reaction Al(Cp)* → Al* + (Cp)* on Al-terminated Al3Ta(110) / RPBE//rev-vdW-DF2 / reaction barrier measured from the adsorbed reactant 0.33 eV / saddle-point energy with respect to the gaseous reactant -0.27 eV
an O vacancy with added N near the interface of amorphous SiO2 on amorphous InGaZnO4 (model 2), 1.8 Å into the amorphous SiO2 from interface 2 / TASK (remark: one site in one model; one charge is only metastable; the same calculation in HSE06 missed its lab check) / (+3/+2) charge transition level above the VBM of amorphous InGaZnO4 -0.27 eV
(0001) surface of GaN, three quarters of its topmost gallium atoms capped by OH and the remainder by H2O, after exchanging 5.7 OH per square nanometer for chlorine, removal of one surface atom as GaCl3(g), lateral cell area of 1.05 nm² / RPBE//r²SCAN+rVV10 (remark: not checked against measurements; a rebuilt layer, which a real surface needn't reach; an upper bound; the polar slab has an unscreened field; the starting surface has a lower form) / lowest-energy removal cost among the sites examined, any ligands taken off the surface 2.53 eV
gaseous MoF4(NH2)⁻, triplet, anion of: amidotetrafluoromolybdenum / ωB97X-D3(BJ) / maximum bond angle θ(F-Mo-N) 118 deg
H/Si0.5Ge0.5(100)-(2×1) (two H per dimer, one on each atom), reaction Ge-H* + SiHCl3 → Ge-Cl* + SiH2Cl2, surface cell area 1.22 nm², p = 10 Pa / transition-state theory on rev-vdW-DF2//r²SCAN+rVV10 (remark: this method missed its lab check on sticking probabilities; one random arrangement of the alloy) / log10 of the site-normalized net reaction rate in s⁻¹ at 150 °C, with competing channels neglected -11.5 / log10 of the site-normalized net reaction rate in s⁻¹ at 250 °C, with competing channels neglected -9.2 / log10 of the site-normalized net reaction rate in s⁻¹ at 350 °C, with competing channels neglected -7.6 / log10 of the site-normalized net reaction rate in s⁻¹ at 450 °C, with competing channels neglected -6.5
m-phase ZrO2 (P21/c) containing lutetium at 6.25% and niobium at 6.25% of all cations, zero pressure, one Zr28Lu2Nb2O64 SQS / r²SCAN+rVV10 / Bader charge of Lu (average) 2.21 e / Bader charge of Zr (average) 2.68 e / Bader charge of Nb (average) 2.88 e / Bader charge of O (average) -1.33 e
methylated a-SiO2 slab modeling SiOCH, bearing 2.8 Si-CH3 groups and 1.4 OH groups per nm², pivalic acid adsorbed, surface cell area 1.45 nm², p = 10 Pa / transition-state theory on optB88-vdW//r²SCAN+rVV10 (remark: not checked against measurements; one patch of a glass that a learned potential made; the slab may have a lower form) / log10 of the equilibrium site occupancy (fraction of sites) by the intact molecule at 250 °C, neglecting reactions -4.2
SiI3N(C(CH3)(NCH3))(CH3) adsorbed on Ru/Si-terminated CsCl-type RuSi(110) / detailed balance with unit sticking on r²SCAN+rVV10//rev-vdW-DF2 (remark: the same calculation in rev-vdW-DF2 missed its lab check on binding energies; a lower, chelated state may have been missed) / log10 k_des(200 °C) in s⁻¹ 7.0 / log10 k_des(300 °C) in s⁻¹ 9.3 / log10 k_des(400 °C) in s⁻¹ 10.9
slab model of the tetragonal ZrO2 (110) surface (P42/nmc, free-standing, 6 cation layers), H2O adsorbed on both surfaces at 4 per 26 Å² each, indexed to lattice parameters 3.6, 3.6 and 5.2 Å / one-shot HSE06 on r²SCAN+rVV10 orbitals and geometries (remark: not checked against measurements; some molecules are loosely bound and turn easily; sensitive to the arrangement of H; the k-mesh can miss a band edge) / bulk-referenced electron affinity (average of the two surfaces) 1.63 eV
polar orthorhombic (Pca21) HfO2 with Y on 6.25% of the cation sites, compensating vacancies on 1.56% of the O sites and uncompensated vacancies on 3.12% of the O sites, stress-free, one quasi-random Hf30Y2O61 cell, single domain, axis 1 the long one and 3 along the polarization as counted from fluorite / DFT (LDA) (remark: not checked against measurements; an electronic state is unsure) / elastic constant C11 393 GPa / elastic constant C22 380 GPa / elastic constant C33 358 GPa / elastic constant C23 130 GPa / elastic constant C13 131 GPa / elastic constant C12 166 GPa
bare Cu(100), ordered monolayer of the carboxylic acid C9H18O2 (R-COOH → RCOO* + ½ H2, R = octyl), 4.51 molecules per nm², 2 per cell / r²SCAN+rVV10 on rev-vdW-DF2 geometries (remark: not checked against measurements) / monolayer formation energy per molecule from the uncoated substrate and the vapor (negative values favorable) -1.80 eV / surface work function prior to functionalisation 4.65 eV
He + F system (two neutral atoms in free space), most stable electronic state found, E = 0 for the dissociated atoms / scalar-relativistic Hartree-Fock (remark: not checked against measurements) / interaction potential at an internuclear distance of 0.25 Å 296.3 eV / interaction potential at an internuclear distance of 0.3 Å 191.8 eV / interaction potential at an internuclear distance of 0.35 Å 127.7 eV / interaction potential at an internuclear distance of 0.4 Å 87.16 eV / interaction potential at an internuclear distance of 0.45 Å 61.05 eV / interaction potential at an internuclear distance of 0.5 Å 44.00 eV
clean tungsten (110) surface, bis(cyclopentadienyl)dimethylhafnium adsorbed on a full inhibitor layer of ethanol (bound by EtOH → C2H5O* + ½ H2; 6.7 per nm²), surface cell area 1.48 nm², p = 10 Pa / transition-state theory on rev-vdW-DF2//r²SCAN+rVV10 (remark: not checked against measurements; with estimated vibrations) / log10 of the equilibrium site occupancy (fraction of sites) by the intact molecule at 250 °C, neglecting reactions -9.6
monoclinic InGaZnO4 (No. 10), gold on the gallium site (Au_Ga), Ga and Zn ordered in rows, charge 0, atom: Zn with 5 O at 1.91 to 2.42 Å, 3.7 Å from the defect / DFT (r2SCAN) / ground-state partial charge on zinc from Bader analysis 1.32 e / Zn Bader charge variation ΔQ with respect to the perfect lattice -0.01 e
the reaction Al(CH3)2I* → Al(CH3)2* + I* on Mo(110) / rev-vdW-DF2 (remark: this method missed its lab check; the path may rise further; only an estimate, as no saddle converged; a reactant or product has no intact minimum) / saddle-point energy with respect to the gaseous reactant -0.84 eV
triclinic HfZrO4 (No. 2), boron on the oxygen site (B_O), ordered alloy, host site 2i (neighbors: 1 × Hf, 2 × Zr, 1 × O, ⟨d⟩ = 2.20 Å) / DFT (r2SCAN) / nearest-neighbor B-O distance (charge state +5) 1.45 angstrom / displacement of B from the lattice site in charge state +5 2.04 angstrom / nearest-neighbor B-O distance (charge state +1) 1.53 angstrom / displacement of B from the lattice site in charge state +1 1.38 angstrom / nearest-neighbor B-O distance (charge state 0) 1.48 angstrom / displacement of B from the lattice site in charge state 0 1.18 angstrom
orthorhombic IrSi (No. 62), vacancies created by randomly removing Si atoms, c = 3.0/100 per lattice site, or 6% relative to Si sites only / DFT (PBEsol) (remark: a cell changed shape, which a film might not allow) / volumetric mass density 13.3 g cm⁻³ / relative volume difference from the pristine crystal with the same number of sites (uncertain by 0.5 percentage points or more) -3.2 %
free-standing HfO2 slab (parent phase: polar orthorhombic Pca21, orientation: (111), cation layers: 5), polar direction [001], 1×2 periodicity, OH⁻/H⁺ adsorbed on the positive/negative surface, 1 of each ion per 90 Å² cell / PBEsol on r²SCAN+rVV10 geometries (remark: not checked against measurements; includes the effect of the field from its faces' net charge) / slab energy in excess of the bulk crystal and free H2O at 0 K, divided by the total area of both surfaces 1.178 J/m2 / energy with respect to the bulk monoclinic (P21/c) phase and isolated H2O at 0 K 390.2 meV per cation / E(products) − E(reactants) per pair of charges put on the faces when the bare slab takes up H2O -2.740 eV
a Ga dangling bond (backed by three N) with added OH near the interface of Al2O3 on Al0.25Ga0.75N(0001), 0.8 Å into the Al0.25Ga0.75N from interface 1, the Ga face, (0001), of Al0.25Ga0.75N against Al2O3 / DFT (r2SCAN) (remark: one site in one model; the site was built around H, so may be tight; a lower structure may be missing; the passivant also bonds to other atoms; not checked against measurements) / passivation reaction energy (negative if exothermic) exchanging atoms with O2 molecules and H2 molecules (Fermi level at mid-gap of Al0.25Ga0.75N) -3.16 eV / passivation reaction energy (negative if exothermic) from H2O, releasing 1/2 H2 (Fermi level at mid-gap of Al0.25Ga0.75N) -0.67 eV
gaseous Hf(OEt)3, name: triethoxohafnium / B2GP-PLYP-D3(BJ)//ωB97X-D3(BJ) (remark: not checked against measurements) / VIE 6.05 eV / AIE 5.75 eV / VEA 0.32 eV / adiabatic electron affinity EA_ad 0.35 eV / E(neutral) − E(anion) at the anion's equilibrium geometry 0.41 eV
gas-phase dissociative electron attachment e⁻ + GaMe2(SMe) → GaMe(SMe) + CH3⁻ / CCSD(T)//ωB97X-D3(BJ) (remark: not checked against measurements) / thermochemical onset at 0 K 3.17 eV
GaAs, interstitial iridium (Ir_i), total magnetic moment 1 μB for q = 0 and 0 μB for q = -1 / hybrid DFT (HSE06) (remark: the carrier changes its orbital on the way; such barriers missed their lab check, and real ones can be far lower) / classical electron trapping barrier from configuration-coordinate potential energy curves, defect charge 0 before capture 0.00 eV / Marcus barrier for electron capture in charge state 0 0.00 eV
non-crystalline Ta2O5 with 4.7 surface OH groups per square nanometer, reaction O-H* + HfCl4 → O-HfCl3* + HCl, lateral cell area: 1.27 nm² / ωB97M-V//r²SCAN+rVV10 (remark: r2SCAN+rVV10 missed its lab check on barriers; a lower path may exist; one patch of a glass that a learned potential made; the slab has a lower form) / activation barrier from the adsorbed state 0.99 eV / E_TS − E(separated reactants) -1.37 eV
Cl-atom loss on electron ionization of gaseous FeCl3 (products: FeCl2⁺ + Cl + 2 e⁻) / PBE0-D3(BJ)//ωB97X-D3(BJ) (remark: not checked against measurements) / thermochemical onset at 0 K 12.45 eV
gas-phase dissociative ionization e⁻ + SnCl2(SMe2) → SnCl(SMe2) + Cl⁺ + 2 e⁻ / ωB97M-V//ωB97X-D3(BJ) (remark: not checked against measurements) / thermochemical onset at 0 K 17.05 eV
gas-phase dissociative ionization e⁻ + Co(allyl)(CO)3 → Co(CO)3 + allyl⁺ + 2 e⁻ / B2GP-PLYP-D3(BJ)//ωB97X-D3(BJ) (remark: not checked against measurements; the double hybrid and the other functionals disagree; spin-contaminated) / thermochemical onset at 0 K 12.17 eV
bond scission of adsorbed CHCHO that gives C2H2* and O* on ruthenium (10-15) / harmonic transition-state theory on RPBE//rev-vdW-DF2 / 200 °C forward rate constant, log10(k/s⁻¹) 6.6 / 300 °C forward rate constant, log10(k/s⁻¹) 7.7 / 400 °C forward rate constant, log10(k/s⁻¹) 8.5 / 300 °C reverse rate constant per site at unit coverages, log10(k/s⁻¹) -3.2
Ta_6 supported on non-terminated Si(100) with a p(2×2) buckled-dimer structure, minimum-energy configuration found, non-reacted with the surface / HSE06+D3(BJ)//r²SCAN+rVV10 (remark: the same calculation in r2SCAN+rVV10 missed its lab check; an atom lies within the surface; a larger cell may hold a lower, longer shape; rests on an intact structure that is metastable against reacting with the surface; the program warned about an electronic state; the flat form isn't level) / cohesive energy per atom of the adsorbed cluster, including its bonding to the surface, vs. free atoms (positive = bound) 7.23 eV / dissociation energy into adsorbed 4-atom and 2-atom clusters 1.53 eV
clean α-Al2O3(0001), surface O atom (bonded to 3 Al, and to Cl of the adsorbate; 0.1 Å below the adsorbate-free surface's top heavy atom) beside reacted Cl2 (split into Cl (on O) and Cl (on Al)), 0.73 nm⁻² coverage / r²SCAN on r²SCAN+rVV10 geometries (remark: other products may be lower) / Bader effective charge of oxygen in the ground state -1.17 e
electron-induced dipolar dissociation of gaseous MoO2(NH2) into O⁻ and MoO(NH2)⁺ / B2GP-PLYP-D3(BJ)//ωB97X-D3(BJ) (remark: not checked against measurements) / thermochemical onset at 0 K 12.95 eV
MoSi2 (I4/mmm), Pt on Si's site / PBEsol on r²SCAN geometries (remark: not checked against measurements; may not be converged with the cell's size) / solution energy of Pt relative to bulk Pt and bulk Si 2.31 eV
amorphous Ga2O3 (a-Ga2O3), Ga atom (bonded to 4 O at 1.81 to 1.93 Å) (the lower in coupling of 2 such), defect-free quenched configuration #2 / DFT (r2SCAN) (remark: such values missed their lab check; a learned potential made the glass; the sign means little, as η is near 1) / ⁷¹Ga NMR quadrupolar coupling parameter C_Q -19.7 MHz / quadrupolar asymmetry 0.97